{"formula": "C₁₃H₈Br₂INO", "sg": "P1̄", "xc": "r2SCAN", "r²SCAN energy gap without spin-orbit interaction [eV]": 2.16}
{"formula": "SnGeF₆", "sg": "C2/c", "xc": "r2SCAN shifted to the HSE06 gap", "static index of refraction (electronic only)": 1.63, "ε∞": 2.65, "589 nm refractive index": 1.65, "Δn(λ → ∞)": 0.019, "birefringence at a wavelength of 589 nm": 0.022, "V-number": 38}